r2SCAN with HSE06 band edges run on thorium oxide selenide [P4/nmm], N dopant on an O site, growth conditions giving the lowest defect formation energy finished: E_form (EF at midgap) = 0.17 eV
r2SCAN with HSE06 band edges run on tetragonal lead(II) titanate [P4mm], Nb dopant on a Ti site, growth conditions giving the lowest defect formation energy (remark: further charges may be stable) finished: E_form (EF at midgap) = -0.26 eV
r2SCAN with HSE06 band edges run on Nb2Li8O9 [P-1], Gd dopant on a Li site, Wyckoff 2i, x = 0.29, y = 0.63, z = 0.05, growth conditions giving the defect its lowest formation energy (remark: further charges may be stable) finished: E_form (EF at midgap) = -1.05 eV
r2SCAN with HSE06 band edges run on Ba2Bi2O7 [Imma], Cl on O's site, site 4e at 0 0.25 0.85, in equilibrium with the phases into which the crystal would decompose (remark: further charges may be stable) finished: E_form (EF at midgap) = 0.78 eV
r2SCAN with HSE06 band edges run on HfGe2O6 [C2/c], Mn on Hf's site, in the growth that favours it most (remark: further charges may be stable) finished: E_form (EF at midgap) = 1.09 eV
r2SCAN with HSE06 band edges run on WSb2O6 [P-1], Nb on W's site, site 2i at 0.27 0.77 -0.0, in the growth that favours it most (remark: further charges may be stable) finished: E_form (EF at midgap) = 0.75 eV
r2SCAN with HSE06 band edges run on Ti3Ba4O10 [Fmm2], K dopant on a Ba site, growth environment most conducive to this defect, lattice site 8c (0, 0.2, 0.0) finished: E_form (EF at midgap) = 0.03 eV
r2SCAN with HSE06 band edges run on ZnO [F-43m], In on Zn's site, in the growth that favours it most (remark: further charges may be stable) finished: E_form (EF at midgap) = -0.66 eV
r2SCAN with HSE06 band edges run on Hf2Al2Ca2O9 [Pbcn], Nb dopant on a Hf site, growth conditions giving the lowest defect formation energy finished: E_form (EF at midgap) = -0.31 eV
r2SCAN with HSE06 band edges run on calcium magnesium tungstate [P21/c], missing W atom, growth conditions giving the lowest defect formation energy finished: E_form (EF at midgap) = 8.10 eV
r2SCAN with HSE06 band edges run on La3BO3N2 [Pnma], antisite O on the N sublattice, growth environment most conducive to this defect, lattice site 4c (0.23, 0.25, 0.53) (remark: further charges may be stable) finished: E_form (EF at midgap) = -0.78 eV
r2SCAN with HSE06 band edges run on Al3GaN4 [Pm], Mg dopant on a Ga site, growth conditions giving the lowest defect formation energy (remark: further charges may be stable) finished: E_form (EF at midgap) = 0.66 eV